ZnHPTeO6 (P21) by r²SCAN+D4 -> magnetization M 0.00 Bohr magnetons per atom
Hf3C2Te (P63/mmc) by r2SCAN -> magnetization M 0.00 Bohr magnetons per atom
Ba2InSbSe5 (Cmc21) by r²SCAN+rVV10 -> magnetization M 0.00 Bohr magnetons per atom
Na2Sc2Hf5N8 (P-3m1) by r2SCAN -> magnetization M 0.00 Bohr magnetons per atom
Na2C13(BH4) (P3) by optB86b-vdW -> magnetization M 0.00 Bohr magnetons per atom
Mg11Zn4VS16 (I4/mmm) by r2SCAN (remark: the magnetic order is undecided) -> magnetization M 0.09 Bohr magnetons per atom
NaLaCo2O5 (P21/m) by r2SCAN -> magnetization M 0.00 Bohr magnetons per atom
NaPd7O12 (Im-3) by r2SCAN -> magnetization M 0.00 Bohr magnetons per atom
MoCoSi (Pnma) by r2SCAN -> magnetization M 0.30 Bohr magnetons per atom
MnFe5Si4 (Cmcm) by r2SCAN -> magnetization M 1.29 Bohr magnetons per atom
MgBe12C5N2 (P-3m1) by r²SCAN+rVV10 -> magnetization M 0.00 Bohr magnetons per atom
K2CeO3 (C2/m) by r2SCAN -> magnetization M 0.00 Bohr magnetons per atom
Sr4Zr3Ti3O16 (C2) by r2SCAN -> magnetization M 0.00 Bohr magnetons per atom
Sr2Cd2As3 (C2/m) by r²SCAN+rVV10 -> magnetization M 0.00 Bohr magnetons per atom
Er16Ru3Rh3Pt42 (R3m) by r2SCAN (remark: 4f moments left out; the magnetic order is undecided) -> magnetization M 0.04 Bohr magnetons per atom
K2ThRu4Si2P2 (I4/mmm) by r²SCAN+rVV10 -> magnetization M 0.00 Bohr magnetons per atom